| Compound | Symmetry | System | measured | Theory | Remark | Result |
|---|---|---|---|---|---|---|
| TiAg3 | Fm-3m | - | - | DFT (r2SCAN) | - | calculated band-gap energy 0.00 eV |
| InTa3 | Pm-3n, cubic | - | - | hybrid DFT (HSE06) | - | D(E) averaged from about 0.4 eV below to about 0.4 eV above E_F 1.031 states/eV per atom |
| AlGa2Y6 | P-62m, hexagonal | (10-10) surface plane, thickness t = 20.2 Å | - | HSE12s | doubtful: it includes the strain energy of another functional's geometry | specific surface energy 0.98 J m-2 |
| K2H2Co3V2O10 | C2/m, monoclinic | F dopant on an O site (site 4 of 4), 1-in-20 replacement | - | DFT (PBEsol) | - | D(E) averaged from about 0.4 eV below to about 0.4 eV above E_F 0.385 states/eV per atom; spin polarization near E_F -93.29 %; cell spin magnetic moment 17 Bohr magnetons; largest local spin magnetic moment μ_spin 2.426 Bohr magnetons |
| epsilon-In2S3 | - | Nb dopant on an In site, 1-in-12 replacement | undoped In2S3 (I41/amd): band gap = 2.1 eV | DFT (PBEsol) | doubtful: the moment doesn't fit the electron count, so bands are partly filled on this k-mesh | calculated largest energy gap near the Fermi level 0.674 eV; calculated E_LUMO − E_HOMO 0.000 eV |
| Cu3Au-type Pt3Ti | - | Bi dopant on a Pt site, 1-in-24 replacement | - | MS-PBEl | - | D(E) averaged from about 0.4 eV below to about 0.4 eV above E_F 0.772 states/eV per atom |
| Mn8N | Fm-3m, cubic | O dopant on a N site, 1-in-4 replacement | - | DFT (PBEsol) | doubtful | D(E) averaged from about 0.4 eV below to about 0.4 eV above E_F 1.004 states/eV per atom; spin polarization near E_F -16.69 %; cell spin magnetic moment 0.325 Bohr magnetons; largest local spin magnetic moment μ_spin 2.072 Bohr magnetons |
| Ta15Ba2O32 | R-3, rhombohedral | - | - | hybrid DFT (HSE06) | - | D(E) averaged from about 0.4 eV below to about 0.4 eV above E_F 0.122 states/eV per atom |
| CrLi2NaO4 | I-42m, tetragonal | (1 0 0) surface plane, thickness t = 12.5 Å | - | hybrid DFT (HSE06) | - | ionization potential (IP) 6.36 eV |
| Zn6Au2Pd | C2/m, monoclinic | (0 0 1) surface plane, thickness t = 7.8 Å | - | DFT (PBEsol) | - | specific surface energy 1.22 J m-2 |
| HfSHBr | - | Ta dopant on a Hf site in a sheet, 1-in-9 replacement | - | hybrid DFT (HSE06) | doubtful | ionization potential (IP) 5.47 eV |
| ordered Cd0.5Zn0.5Te | Pmc21, orthorhombic | (1 1 0) surface plane, thickness t = 7.7 Å | - | DFT (PBEsol) | - | ionization potential (IP) 5.27 eV |